Simulation summary

With HISS, we obtain for the magnesium zinc silicide Mg14ZnSi (P-6m2) an average DOS within approximately ±0.4 eV of the Fermi level of 0.335 states/eV per atom. With r2SCAN meta-GGA, we obtain for a neutral vacant C site (Va_C) (site 2 of 3) in Ge4Si5C3 (P3m1) (cell size N_atoms = 36) an average DOS within approximately ±0.4 eV of the Fermi level of 0.227 states/eV per atom.